formula & space group & system & method & E(ε) − E(0) [meV atom⁻¹] & average in-plane normal stress (+ tensile, − compressive) [GPa] \\
\hline
ordered Cd₀.₄Zn₀.₆S₀.₄Te₀.₆ & R3m, rhombohedral & +2.4% equibiaxial strain in (0001), other strain components zero & Stillinger-Weber (force field) & 13.06 & 3.037 \\